Computed values

Crystal	Symmetry	Case	Functional	Remark	Result
TlMg5Cd2InSe8	No. 10	point defect V(Cd)[0], Cd-rich growth conditions	r2SCAN	-	defect formation energy 0.81 eV
CaTi4Sn3O12	No. 59	-	r2SCAN	-	modulus of rigidity (G) 46 GPa; tensile modulus 113 GPa
La2HfRuO6	P21/c	(001) surface	r2SCAN	-	surface energy 1.42 J/m²
KTa8C4Se8	No. 164	(0001) surface, slab: large	r2SCAN	-	Ead of O using r²SCAN 2.37 eV
MgBeTe2	No. 122	-	HSE06	-	theoretical minimum direct energy gap 2.85 eV
SmCo2RuB2	No. 65	(2 0 1) surface	RPBE	-	adsorption energy of intact N2 (RPBE) -1.01 eV
Li2GeSe2S	No. 36	-	r2SCAN+rVV10	-	bulk elastic modulus 34 GPa
BaNdFeO4	No. 62	(0 1 0) surface	r2SCAN+U	-	surface energy 1.07 J/m²
PtCu6	R-3m	-	r2SCAN	-	atomic volume 12.1 A^3/atom
TaMoTe4	No. 51	-	r2SCAN+D4	-	bulk elastic modulus 37 GPa
RbSrBi	No. 129	-	HSE06	-	theoretical minimum direct energy gap 1.29 eV
Pt7ZnGa4	P4mm	(113) surface	r2SCAN	-	surface energy 1.10 J/m²
YSc12Zr6Pt45	R3m	-	r2SCAN	the magnetic order is undecided	maximum local magnetic moment 0.11 Bohr magnetons; μ_0M_s 0.01 T; abs((N_↑ − N_↓)/(N_↑ + N_↓)) at EF 3 %
V7Ru5Pd4	No. 99	-	r2SCAN	-	magnetic moment 0.04 Bohr magnetons per atom
DyIn3O6	No. 24	-	HSE06	4f levels left out	theoretical band gap Eg 3.13 eV
InSi18As6	No. 1	-	r2SCAN	-	mass density 3.35 g/cm^3; ΔE vs. competing phases 70 meV/atom; E_coh per atom 4.16 eV per atom; total DOS at the Fermi energy 0.21 per eV per atom
Zr2WSi2	No. 127	-	r2SCAN	-	bulk elastic modulus 181 GPa
CsNa2P11	No. 4	-	HSE06	-	theoretical minimum direct energy gap 2.59 eV; theoretical SOC-corrected band gap 2.53 eV
Bi4Ru6O19	No. 1	-	r2SCAN	-	mass density 8.00 g/cm^3; ΔE vs. competing phases 77 meV/atom; E_coh per atom 4.62 eV per atom
As2Te3	No. 14	-	HSE06+D3	-	magnetic moment 0.00 Bohr magnetons per atom
LiTiTa3N5	No. 63	(0 1 1) surface	r2SCAN	-	surface energy 2.39 J/m²
TiAl2Ge	No. 131	-	r2SCAN	-	mass density 4.73 g/cm^3; ΔE vs. competing phases 65 meV/atom; E_coh per atom 4.28 eV per atom; total DOS at the Fermi energy 0.38 per eV per atom
Zr15WN16	No. 65	(1 1 0) surface	the study of adsorption in HSE06 (starting from r2SCAN's structures)	-	energy of hydrogen adsorption with the Heyd–Scuseria–Ernzerhof (HSE06) functional -0.98 eV; energy of nitrogen adsorption with the Heyd–Scuseria–Ernzerhof (HSE06) functional -0.66 eV; ΔΔE_ads(H − N) from HSE06 hybrid DFT -0.32 eV
Ti3O	P6/mmm	(22-41) surface	r2SCAN	-	surface energy 2.22 J/m²
HfIn	No. 63	(0 6 1) surface	PBEsol	-	E_vac − EF 4.43 eV
Hf3Ir4Si4	No. 71	-	LDA	-	formation energy per atom -0.99 eV per atom
SnP2N4	No. 33	-	r2SCAN+rVV10	-	mass density 4.41 g/cm^3; ΔE vs. competing phases 7 meV/atom; E_coh per atom 4.76 eV per atom
Sc5Hf3Hg3B12N	P3m1	-	r2SCAN	-	magnetic moment 0.00 Bohr magnetons per atom
Tl2Sn2S5	No. 15	(1 3 -2) surface	r2SCAN+rVV10	-	surface energy 0.36 J/m²
SrNdON	P4/nmm	-	r2SCAN	-	mass density 6.31 g/cm^3; ΔE vs. competing phases 72 meV/atom
Co4(TeO6)(TeO3)2	No. 2	-	r2SCAN+U+rVV10	-	magnetic moment 0.00 Bohr magnetons per atom
BaBi2Te2O12	No. 147	-	r2SCAN+rVV10	-	bulk elastic modulus 51 GPa